Simulation summary

Compound  Symmetry  Case  Method  Remark  Result
yttrium–germanium co-doped tetragonal ZrO$_{2}$ (P42/nmc), on 6.25% and 3.12% of cation sites respectively, with 1.56% of O sites vacant as compensation  -  stress-free, one quasi-random Zr29Y2GeO63 cell  HSE06 on r²SCAN+rVV10 geometries  not checked against measurements  shift of the highest occupied level from its position in the polar Pca2_1 phase, using anion alignment -0.18 eV; CBO with respect to the polar Pca21 phase, aligned at the anions 0.35 eV
InGaZnO$_{4}$  P2/m  Ga-site Sb, Ga and Zn ordered in rows, charge +1, spin 1/2, about Cs symmetry, nucleus: Ga with 5 O at 1.85 to 2.24 Å, 3.43 Å from the atom with the most spin, mean of 2 alike  PBEsol on HSE06 geometries  this charge is never the stable one; the isotropic part lacks core polarization  isotropic hyperfine parameter a(⁶⁹Ga) 148 MHz; Ga-69 dipolar hyperfine constant A$_{dip}$ (A∥ = A$_{iso}$ + 2A_dip) 4.89 MHz
Ge(100) (2×1) reconstructed surface with every dimer atom capped by one H  -  reaction Ge-H* + SiH3Cl → Ge-SiH2Cl* + H2, 1.28 nm² cell, gas at 10 Pa  transition-state theory on HSE06-D3(BJ)//r²SCAN+rVV10  r2SCAN+rVV10 missed its lab check on sticking probabilities; with estimated vibrations  log k (base 10, k in s⁻¹) for the surface reaction from the adsorbed state at 250 °C -5.9
amorphous In-Ga-Zn oxide (In:Ga:Zn = 1:3:2)  -  O vacancy (charge +1; the missing O was bonded to 1 In, 1 Ga and 1 Zn; nearest metals In at 2.3 Å, Zn at 2.3 Å, Ga at 2.6 Å, Zn at 3.2 Å and Ga at 3.6 Å)  DFT (r2SCAN)  not checked against measurements; a learned potential made the glass; it may ionize in a larger cell; this form is never the stable one in HSE06  standard deviation of the complete electron paramagnetic resonance line shape from hyperfine coupling to indium, gallium and hydrogen nuclei 232.3 mT; root-mean-square width of the entire electron spin resonance spectrum arising from indium, gallium and hydrogen hyperfine interactions (neglecting the nucleus that broadens it most) 22.2 mT; spin participation ratio (as a fraction of a cell of about 170 atoms) 0.055
Ge-doped polar orthorhombic Hf$_{0.5}$Zr$_{0.5}$O$_{2}$ (Pca2₁) with Ge on 6.25% of cation sites  -  clamped to the polar phase's (001) plane at +2% biaxial strain, in its own lowest orientation, one quasi-random Hf15Zr15Ge2O64 cell  HSE06 on r²SCAN+rVV10 geometries  not checked against measurements  relative energy with respect to the ferroelectric Pca2_1 film -13.2 meV per formula unit
gaseous NbCl5(OH2)  -  name: aquapentachloroniobium  binary-encounter-Bethe (BEB) theory on Hartree-Fock orbitals with an ωB97M-V threshold  not checked against measurements; Hartree-Fock's electronic state may differ from DFT's  total cross section for ionization by electron impact at 100 eV 20.1 Å²; total cross section for ionization by electron impact at 200 eV 15.9 Å²; total cross section for ionization by electron impact at 500 eV 9.30 Å²; total cross section for ionization by electron impact at 1000 eV 5.62 Å²
amorphous Al$_{2}$O$_{3}$ film with Mo(110) top and bottom electrodes and 6.2 × 10¹⁴ cm⁻² of extra oxygen  -  Al atom (bonded to 4 O at 1.80 to 1.96 Å and 2 Mo at 2.70 to 2.78 Å; 1.6 Å from the defect's centre; 2.4 Å into the amorphous Al2O3 from the electrode's outer plane) at an O vacancy (1.2 Å outside the electrode's outer plane) in a stack  PBEsol ΔSCF on r²SCAN geometries  atoms' shifts narrowly missed their lab check; one small model of the interface; the stack has a lower, rebuilt form; the frozen core made Al's shifts 12% off in test molecules  XPS binding-energy shift of Al 2p from the same atom's defect-free value -0.61 eV; Al 2p binding-energy shift excluding final-state screening, vs. the same atom with no defect 0.05 eV; Al 2p chemical shift due to final-state effects, relative to the same atom in the defect-free system -0.66 eV
vapor-phase elimination of atomic Cl from TaHCl$_{4}$ to give TaHCl$_{3}$  -  -  ωB97M-V//ωB97X-D3(BJ)  not checked against measurements  bond dissociation energy at 0 K 3.87 eV
CH$_{3}$OH* → CH$_{3}$* + OH* on Rh(111) precovered with 6.0 Cl atoms/nm²  -  1.01 nm² cell  r²SCAN+rVV10//rev-vdW-DF2  the same calculation in rev-vdW-DF2 missed its lab check on clean surfaces' barriers; the slab's lower magnetic state isn't used  forward activation barrier from the adsorbed reactant 1.97 eV; reverse reaction barrier with respect to separately adsorbed products 1.68 eV; E$_{a}$,app (from the gas-phase reactant) 1.01 eV; transition-state destabilisation relative to the clean surface, both energies referenced to the gas (positive = less stable) -0.09 eV
gas-phase electron-impact dissociative ionization WH$_{2}$F + e⁻ → F⁺ + WH$_{2}$ + 2e⁻  -  -  CCSD(T)//ωB97X-D3(BJ)  not checked against measurements  reaction threshold energy from thermochemistry at 0 K 23.11 eV
4-atom Ti cluster on α-SiO$_{2}$(101) (cristobalite) with a surface F density of 4.9 nm⁻²  -  -  r²SCAN+rVV10  this method missed its lab check; reactions weren't searched for, so a lower one may exist  energy difference E(surface bonds broken) − E(lowest intact form) -2.20 eV
amorphous HfO$_{2}$ with 6.7 OH/nm²  -  reaction O-H* + Hf(NEtMe)4 → O-Hf(NEtMe)3* + HNEtMe (Hf(NEtMe)4 = tetrakis(ethylmethylamido)hafnium) at a full inhibitor layer of (dimethylamino)trimethylsilane (bound by SiMe3(NMe2) + H* → SiC3H9* + C2H7N; 2.5 per nm²), less one molecule per cell,, 1.19 nm² cell  r²SCAN+rVV10  one patch of a glass that a learned potential made  q$_{Bader}$ of the reacting H atom at the transition state 0.55 e; q$_{Bader}$ of the reacting Hf atom at the transition state 2.50 e; q$_{Bader}$ of the reacting N atom at the transition state -1.25 e